First-principles data

When a Se vacancy with added H near the interface of amorphous HfO2 on monolayer WSe2 (interface 1, 1.6 Å deep in the monolayer WSe₂) is calculated with HISS (remark: one site in one model; one charge is only metastable; the same calculation in HSE06 missed its lab check), the ε(-2/-3) − E_VBM (monolayer WSe₂) is 2.38 eV.